| crystal | case | functional | remark | result |
|---|---|---|---|---|
| clean (0001) surface of ruthenium | (diisopropylamino)silane adsorbed on a full inhibitor layer of aniline (bound by aniline → C6H6N* + ½ H2; 1.9 per nm²), 1.57 nm² cell | transition-state theory on r2SCAN+rVV10 | not checked against measurements; with estimated vibrations | Arrhenius activation energy of molecular desorption (250 °C) 3.40 eV; log10 of the prefactor of molecular desorption in s⁻¹ (250 °C) 18.0; log10 of the rate constant of molecular desorption in s⁻¹ (150 °C) -22.4; log10 of the rate constant of molecular desorption in s⁻¹ (250 °C) -14.7; log10 of the rate constant of molecular desorption in s⁻¹ (350 °C) -9.4 |
| clean (110) surface of tungsten | trimethylaluminium adsorbed on a full inhibitor layer of aniline (bound by aniline → C6H6N* + ½ H2; 2.0 per nm²), less one molecule per cell,, 1.48 nm² cell | transition-state theory on optB88-vdW//r2SCAN+rVV10 | not checked against measurements; with estimated vibrations | Arrhenius activation energy of molecular desorption (250 °C) 1.85 eV; log10 of the rate constant of molecular desorption in s⁻¹ (150 °C) -2.7; log10 of the rate constant of molecular desorption in s⁻¹ (250 °C) 1.5; log10 of the rate constant of molecular desorption in s⁻¹ (350 °C) 4.3 |
| clean TiN(100) | tricarbonyl(trimethylenemethane)ruthenium adsorbed on a full inhibitor layer of trimethoxy(propyl)silane (bound by Si(nPr)(OMe)3 → SiC5H13O2* + CH3O*; 1.7 per nm²), less one molecule per cell,, 1.78 nm² cell | transition-state theory on rev-vdW-DF2//r2SCAN+rVV10 | not checked against measurements; with estimated vibrations | Arrhenius activation energy of molecular desorption (250 °C) 1.18 eV; log10 of the rate constant of molecular desorption in s⁻¹ (150 °C) 5.3; log10 of the rate constant of molecular desorption in s⁻¹ (250 °C) 8.0; log10 of the rate constant of molecular desorption in s⁻¹ (350 °C) 9.8 |
| amorphous HfO2 with 6.7 OH per 100 Å² of surface | MoCl5 adsorbed on a full inhibitor layer of ethanol (bound by EtOH + OH* → C2H5O* + H2O; 5.9 per nm²), 1.19 nm² cell | transition-state theory on r2SCAN+rVV10 | not checked against measurements; one patch of a glass that a learned potential made; with estimated vibrations | Arrhenius activation energy of molecular desorption (400 °C) 0.55 eV; log10 of the prefactor of molecular desorption in s⁻¹ (400 °C) 16.5; log10 of the rate constant of molecular desorption in s⁻¹ (250 °C) 11.3; log10 of the rate constant of molecular desorption in s⁻¹ (400 °C) 12.5; log10 of the rate constant of molecular desorption in s⁻¹ (550 °C) 13.2 |
| methylated amorphous SiO2 (a model of SiOCH), with 2.8 Si-CH3 and 1.4 OH per nm² | triethylaluminium adsorbed on a full inhibitor layer of (dimethylamino)trimethylsilane (bound by SiMe3(NMe2) + H* → SiC3H9* + C2H7N; 0.7 per nm²), 1.45 nm² cell | transition-state theory on r2SCAN+rVV10 | not checked against measurements; one patch of a glass that a learned potential made; the slab may have a lower form; with estimated vibrations | Arrhenius activation energy of molecular desorption (250 °C) 0.78 eV; log10 of the prefactor of molecular desorption in s⁻¹ (250 °C) 19.5; log10 of the rate constant of molecular desorption in s⁻¹ (150 °C) 10.2; log10 of the rate constant of molecular desorption in s⁻¹ (250 °C) 12.0 |
| amorphous Al2O3 with 7.2 OH per nm² | dicarbonyl(methylcyclopentadienyl)(nitrosyl)molybdenum adsorbed on a full inhibitor layer of bis(dimethylamino)dimethylsilane (bound by SiMe2(NMe2)2 + H* → SiC4H12N* + C2H7N; 1.8 per nm²), 1.11 nm² cell | transition-state theory on optB88-vdW//r2SCAN+rVV10 | not checked against measurements; one patch of a glass that a learned potential made; the slab has a lower form; with estimated vibrations | Arrhenius activation energy of molecular desorption (250 °C) 0.72 eV; log10 of the rate constant of molecular desorption in s⁻¹ (150 °C) 9.2; log10 of the rate constant of molecular desorption in s⁻¹ (250 °C) 10.9; log10 of the rate constant of molecular desorption in s⁻¹ (350 °C) 12.0 |
| amorphous Si3N4 with 4.3×10¹⁴ cm⁻² NH2 and 4.3×10¹⁴ cm⁻² NH | MoO2Cl2 adsorbed on a full inhibitor layer of butanoic acid (bound by nPrCOOH + NH2* → C4H7O2* + NH3; 4.3 per nm²), less one molecule per cell,, 1.16 nm² cell | transition-state theory on ωB97M-V//r2SCAN+rVV10 | not checked against measurements; one patch of a glass that a learned potential made; the slab has a lower form; with estimated vibrations | Arrhenius activation energy of molecular desorption (400 °C) 0.89 eV; log10 of the rate constant of molecular desorption in s⁻¹ (250 °C) 9.2; log10 of the rate constant of molecular desorption in s⁻¹ (400 °C) 11.2; log10 of the rate constant of molecular desorption in s⁻¹ (550 °C) 12.4 |
| clean (111) surface of copper | AlCl3 adsorbed, 0.88 nm² cell | transition-state theory on r2SCAN+rVV10 | - | Arrhenius activation energy of molecular desorption (250 °C) 1.51 eV; log10 of the prefactor of molecular desorption in s⁻¹ (250 °C) 15.9; log10 of the rate constant of molecular desorption in s⁻¹ (150 °C) -2.1; log10 of the rate constant of molecular desorption in s⁻¹ (250 °C) 1.3; log10 of the rate constant of molecular desorption in s⁻¹ (350 °C) 3.7; log10 of the rate constant of molecular desorption in s⁻¹ (450 °C) 5.3 |